[DFT (r2SCAN)] palladium at the Σ17 (530)[001] symmetric tilt boundary of bcc Mo, solute on the Mo site 1.9 Å away from the interface plane, boundary area of 0.87 nm² per solute atom (remark: this method missed its lab check): segregation energy from a substitutional site in bulk Mo (negative if bound) = -0.87 eV